Simulation summary

organosilicate glass (SiCOH) with 25% of its bridges as Si-CH2-Si (Si32C16O48H32 model), reaction Si-C + CH3OH → Si-OCH3 + H-C of one molecule with one Si-C bond, one representative site, d(Si–C) = 1.88 Å, attacked Si bound to 2 O + 2 C, leaving C to 2 H + 2 Si, ∠Si–C–X = 107°, 108°, 118° / transition-state theory on r2SCAN+rVV10 (remark: not checked against measurements; the glass is a bond-switching model; no tunnelling or back reaction) / log10 of the prefactor in s⁻¹ (including the zero-point term, 25 °C) 13.6 / log10 of the rate constant in s⁻¹ (once the molecule is beside the bond, 400 °C) -6.0 / log10 of the rate per bond in s⁻¹ (in equilibrium with the gas at 1 bar, 400 °C) -9.2 / log10 of the prefactor in s⁻¹ (including the zero-point term, 400 °C) 12.4 / log10 of the rate constant in s⁻¹ (once the molecule is beside the bond, 900 °C) 1.5 / log10 of the rate per bond in s⁻¹ (in equilibrium with the gas at 1 bar, 900 °C) -3.2
Nb2O5 (amorphous), reaction Nb-O + H2 → Nb-H + H-O of one molecule with one Nb-O bond, one bond chosen as representative, 1.89 Å long, coordination 7 O at the attacked Nb and 2 Nb at the leaving O, angle at that O 139° / transition-state theory on r2SCAN+rVV10 (remark: not checked against measurements; a learned potential made the glass; other bonds change too; reducing the cations instead may be far more favourable; the attacked bond doesn't fully break; no tunnelling or back reaction) / log10 of the prefactor in s⁻¹ (including the zero-point term, 25 °C) 11.5 / log10 of the prefactor in s⁻¹ (including the zero-point term, 400 °C) 11.5 / log10 of the prefactor in s⁻¹ (including the zero-point term, 900 °C) 11.4